The reaction Ru(EtCp)2 → C14H17Ru* + H* (by C-H scission; Ru(EtCp)2 = bis(ethylcyclopentadienyl)ruthenium) at a full inhibitor layer of acetic acid (bound by AcOH → C2H3O2* + ½ H2; 7.6 per nm²), less one molecule per cell, on clean ruthenium (0001) surface (lateral cell area 1.57 nm², under 10 Pa of gas) was studied in transition-state theory on optB88-vdW//r2SCAN+rVV10 (remark: not checked against measurements; assumes that the H is carried off; with estimated vibrations), where its log₁₀ of the net reaction rate per surface site (s⁻¹) at 150 °C, side reactions ignored equals -5.0, its log₁₀ of the net reaction rate per surface site (s⁻¹) at 250 °C, side reactions ignored equals -4.4 and its log₁₀ of the net reaction rate per surface site (s⁻¹) at 350 °C, side reactions ignored equals -3.9.

Cl on O's site in wurtzite BeO (P63mc) (charge +1) was studied in DFT (r2SCAN), where its Cl–Be interatomic distance (3 closest Be neighbours) equals 1.99 Å, its force constant k of the Cl–Be stretch (3 nearest Be atoms) equals 5.5 eV/Å², its separation between chlorine and its 4th closest neighboring beryllium atom equals 2.04 Å and its spring constant along the line from chlorine to the 4th closest beryllium atom equals 3.6 eV/Å².

Within DFT (r2SCAN), Ga on Ti's site in amorphous Ti42C17N41 (mean over sites) (remark: not checked against measurements; a learned potential made the glass; some hops end in hardly any well; sites were chosen for an easy hop of the host's atom) is found to have a migration barrier into a neighboring Ti vacancy of 0.66 eV.

Within DFT (r2SCAN), a Ga atom (bonded to 4 O; 3.54 Å from the defect) at interstitial H (charge +1; as a hydroxyl; nearest metals Zn at 2.4 Å, In at 2.5 Å, In at 2.8 Å, In at 3.0 Å and In at 3.1 Å) in amorphous In-Ga-Zn oxide (In:Ga:Zn = 5:1:3) (remark: not checked against measurements; a learned potential made the glass; without the cell's charged background, about 0.2 eV higher per unit of positive charge; with the core hole its sign may differ) is found to have a Ga 1s binding energy shift without final-state effects, relative to the Ga average in the defect-free film of 0.19 eV and an initial-state Ga 1s core-level binding energy shift relative to the same atom in the defect-free structure of 0.03 eV.

The reaction [C5H14NSi]* + MoO2Cl2 → Cl* + [C5H14NSi]MoO2Cl* at a full inhibitor layer of (dimethylamino)trimethylsilane (bound by SiMe3(NMe2) → SiC5H14N* + ½ H2; 1.8 per nm²) on clean platinum (111) surface (lateral cell area 1.67 nm², under 10 Pa of gas) was studied in transition-state theory on optB88-vdW//r2SCAN+rVV10 (remark: not checked against measurements; from a constrained structure, not a true saddle; the top may be a constrained point on the way into the layer; with estimated vibrations), where its log10(k/s⁻¹) from the adsorbed state at 400 °C equals 9.3.

Within hybrid DFT (HSE06), V_P in zinc-blende indium phosphide (most stable geometry for each charge state) is found to have a hydrostatic strain-induced shift in formation energy for charge state q = +3 at ΔV/V = -1.5%, with EF at the valence band maximum of 186 meV, a hydrostatic strain-induced shift in formation energy for charge state q = +3 at ΔV/V = +1.5%, with EF at the valence band maximum of -187 meV, a strain-induced change in formation energy of the defect in charge state +3 with the Fermi level at the valence band maximum, most favourable orientation, (001) biaxial strain of -2% of 417 meV, a strain-induced change in formation energy of the defect in charge state +3 with the Fermi level at the valence band maximum, most favourable orientation, (001) biaxial strain of +2% of 115 meV, a ΔE_form (-1% strain, uniaxial stress ∥ [110], q = +3, EF at VBM, most stable orientation) of 207 meV and a ΔE_form (+1% strain, uniaxial stress ∥ [110], q = +3, EF at VBM, most stable orientation) of 35 meV.

The reaction O-H* + HfCp(OMe)3 → O-Hf(OMe)3* + CpH (HfCp(OMe)3 = (cyclopentadienyl)trimethoxohafnium) at a full inhibitor layer of bis(dimethylamino)dimethylsilane (bound by SiMe2(NMe2)2 + H* → SiC4H12N* + C2H7N; 1.7 per nm²), less one molecule per cell, on a-HfO2 slab with 6.7 surface OH per nm² (in-plane cell area 1.19 nm²) was studied in r2SCAN+rVV10 (remark: one patch of a glass that a learned potential made), where its Bader charge of the reacting O atom at the transition state equals -1.30 e, its Bader charge of the reacting H atom at the transition state equals 0.40 e, its Bader charge of the reacting Hf atom at the transition state equals 2.66 e and its Bader charge of the reacting C atom at the transition state equals -0.18 e.

Within LAK on r2SCAN geometries, an O atom (bonded to 1 In, 1 Ga and 1 Zn; 3.79 Å from the defect) at interstitial H (charge +1; as a hydroxyl; nearest metals In at 2.5 Å, Zn at 2.5 Å, Zn at 2.7 Å, Zn at 2.7 Å and In at 2.7 Å) in melt-quenched amorphous InGaZnO4 (quench rate 270 K/ps) (remark: such values missed their lab check; a learned potential made the glass) is found to have a C_Q (e²qQ/h) of ¹⁷O of 5.35 MHz.

Within harmonic transition-state theory on rev-vdW-DF2, SiClF* → SiF* + Cl* on the Si-terminated CoSi2(111) surface (remark: this method missed its lab check on barriers) is found to have a base-10 logarithm of the forward reaction rate constant in s⁻¹ at 200 °C of 4.3, a base-10 logarithm of the forward reaction rate constant in s⁻¹ at 300 °C of 5.8, a base-10 logarithm of the forward reaction rate constant in s⁻¹ at 400 °C of 6.8 and a common logarithm of the rate constant of the back reaction in s⁻¹ per site, at 300 °C and unit coverages of 6.9.

Within LC-ωPBE-D3(BJ)/SMD//B3LYP-D4 with no outer waters, the aqueous conversion of [Hf(NO2)(OH)3(H2O)2] (distorted octahedral, singlet, ligand bound by 1 O) to [Hf(NO2)(OH)3(H2O)3] (pentagonal bipyramidal, singlet, ligand bound by 1 N) (balanced by liquid water; ligand, in any protonation state: nitrite) (remark: not checked against measurements) is found to have a standard-state Gibbs free energy change (25 °C) of 38.6 kJ mol⁻¹.

Within r2SCAN-D4/SMD//B3LYP-D4, the aqueous cleavage of the Sn-N bond of Sn(OH)3-NHSn(OH)3 (a cluster model of the oxidised surface of a nitride of Sn) by H2O2 (keeping its O-O bond) (3 further explicit waters, etchant at 1 mol/L, a path on which the metal first binds the new group) (remark: this method missed its lab check; the change with temperature is unreliable; a lower path may exist; the metal has fewer neighbors than in many solids, so may react far more easily than its film; the metal may hold too few waters; ωB97M-V's barriers on metals are below measured ones; forms with a further bridge, which can be much lower, were left out) is found to have a log10 of the reaction rate per bond in 1/s from the Eyring equation at 80 °C with 1 M etchant of -1.6.

the gas-phase reaction Al(iPr-amd)(CH3)2 → Al(CH3CH(CH2)NC(CH3)NCH(CH3)CH3)(CH3) + CH4 (iPr-amd: N,N'-diisopropylacetamidinate) was studied in ωB97M(2)//PBE0-D3(BJ) (remark: not checked against measurements), where its reaction enthalpy ΔrH at T = 298 K equals 132.2 kJ mol⁻¹.